crystal, system, theory, result
AlN, "Zn at the Al position complexed with Ca at the Al position, spin-1 center in the 0 charge state, symmetry close to C1", PBEsol on HSE06 geometries, combined contribution of all aluminum atoms to the net spin magnetisation 0.03 electrons; combined contribution of all calcium atoms to the net spin magnetisation 0.07 electrons; combined contribution of all nitrogen atoms to the net spin magnetisation 1.84 electrons; combined contribution of all zinc atoms to the net spin magnetisation 0.06 electrons
α-Al2O3, "Y at the Al position complexed with Ca at the Al position, charge state 0, total spin 1/2, approximate point group C1", PBEsol on HSE06 geometries, combined contribution of all aluminum atoms to the net spin magnetisation -0.01 electrons; combined contribution of all calcium atoms to the net spin magnetisation 0.00 electrons; combined contribution of all oxygen atoms to the net spin magnetisation 0.99 electrons; combined contribution of all yttrium atoms to the net spin magnetisation 0.01 electrons